Simulation summary

formula; theory; shortest distance to an W atom at the most stable adsorption site [Å]; adsorption height at the most stable site, measured from the clean surface's topmost atom [Å]; Bader charge in the most favourable adsorption site [e]; absolute Hirshfeld spin moment of the adatom at its most stable site [Bohr magnetons]
isolated Mo adatom on W(110) under 1.5% biaxial compressive strain; r²SCAN+rVV10; 2.45; 1.87; -0.07; 0.00